crystal & space group & theory & sizes of spin moments (with spin-orbit coupling, W) [μB] & net spin moment (with spin-orbit coupling) [μB per formula unit] \\
\hline
tetragonal K2WF6 & P42/mnm & r²SCAN+U & 0.90 & 1.94 \\